Calculated properties

r2SCAN gives tetragonal CaRuAs₂ (No. 129) an E_form of -0.8 eV/atom.